{"compound": "CsDyZnSe3", "space_group": "Cmcm", "method": "r²SCAN+rVV10", "a-axis hole effective mass [m₀]": 0.26, "m*h,∥c [m₀]": 2.2, "mh* (∥ b) [m₀]": 4.3}
{"compound": "RaWO4", "space_group": "I41/a, no. 88", "method": "r2SCAN meta-GGA", "effective hole mass parallel to the ab plane [m₀]": 4.0, "m*h,∥c [m₀]": 11}
{"compound": "Rb3FeS3", "space_group": "P21/c, no. 14", "method": "r²SCAN+rVV10", "effective mass of holes at 18° to the c-axis [m₀]": 14, "mh* (∥ b) [m₀]": 20, "hole eff. mass (18° from bc-plane normal) [m₀]": 20}
{"compound": "ordered CsBr0.2Cl0.8", "space_group": "I4/m, no. 87", "method": "r²SCAN+rVV10", "m*h,∥c [m₀]": 0.58}
{"compound": "Li2CeHgSe4", "space_group": "P2/m", "method": "r2SCAN meta-GGA", "hole effective mass along [101] [m₀]": 0.35, "mh* (∥ b) [m₀]": 1.1, "hole effective mass along [10−1] [m₀]": 3.8}
{"compound": "Rb2GeP2", "space_group": "Ibam, no. 72", "method": "r²SCAN+rVV10", "m*h,∥c [m₀]": 0.58, "mh* (∥ b) [m₀]": 1.6, "a-axis hole effective mass [m₀]": 3.1}
{"compound": "La2ZrS5", "space_group": "Pnma, no. 62", "method": "r2SCAN meta-GGA", "m*h,∥c [m₀]": 0.45, "mh* (∥ b) [m₀]": 0.58, "a-axis hole effective mass [m₀]": 1.2}
{"compound": "Mg2Ni3O8", "space_group": "C2/m, no. 12", "method": "r²SCAN+U", "effective hole mass along the ab-plane normal [m₀]": 6.7, "a-axis hole effective mass [m₀]": 8.9, "mh* (∥ b) [m₀]": 11}
{"compound": "HfTa(AsO4)3", "space_group": "R3c, no. 161", "method": "r2SCAN meta-GGA", "effective hole mass parallel to the ab plane [m₀]": 7.6, "m*h,∥c [m₀]": 6.1}
{"compound": "C20H26CoF8N4O10", "space_group": "P-1, no. 2", "method": "r²SCAN+rVV10", "effective mass of holes at 2° to the c-axis [m₀]": 43}
{"compound": "BaSiO3", "space_group": "R-3m", "method": "r2SCAN meta-GGA", "effective hole mass parallel to the ab plane [m₀]": 2.1, "m*h,∥c [m₀]": 2.5}
{"compound": "magnesium orthovanadate", "space_group": "Cmce, no. 64", "method": "r2SCAN meta-GGA", "m*h,∥c [m₀]": 3.2, "a-axis hole effective mass [m₀]": 3.9, "mh* (∥ b) [m₀]": 8.0}